First-principles data

Calculations on Ti2Nb3N5 [C2/m, monoclinic] with DFT-r2SCAN yield an a of 10.31 Å, a b lattice parameter of 3.047 Å, a c of 7.512 Å, a theoretical density of 7.202 g cm⁻³, a mean nearest-neighbour (NN) spacing of 2.141 Å and an angle between the a and c axes of the conventional cell of 119.7 degrees.
With PBE+U, we obtain for Sr2Cr3O8 [C2/m, monoclinic] an a of 11.71 Å, a b lattice parameter of 6.099 Å, a c of 5.115 Å and an angle between the a and c axes of the conventional cell of 110.1 degrees.